Task: estimate the hybrid DFT (HSE06) result for Zr2N (Pnnm, #58).
Answer: E_form -1.35 eV atom⁻¹

Task: estimate the hybrid DFT (HSE06) result for Zr2N2O (I4/mmm).
Answer: calculated E_g^dir 3.063 eV

Task: estimate the DFT (r2SCAN) result for Mg2NF (I4_1/amd, #141) (remark: without LO-TO splitting).
Answer: highest optical phonon frequency at Γ 587 cm^-1

Q: What does PET-OMat-S (machine-learned potential) give for TaPtIn (F-43m, #216)?
A: The shear modulus (VRH average) is 55.82 GPa, the VRH Young's modulus is 149.6 GPa, the elastic modulus C11 is 219.3 GPa, the elastic modulus C12 is 124.7 GPa, the elastic modulus C44 is 62.32 GPa and the ν_VRH is 0.340.